Simulation summary

With r2SCAN+rVV10, we obtain for the gallium aluminum bismuth antimonide Ga$_{2}$Al$_{2}$Bi$_{3}$Sb (C2) a formation energy from the elements of 0.0 eV per atom.
With r2SCAN, we obtain for the zirconium molybdenum nitride ZrMoN (P4/nmm) (4 GPa) a density of electronic states g(E) within roughly 0.2 eV on either side of the Fermi level of 0.393 states/eV per atom.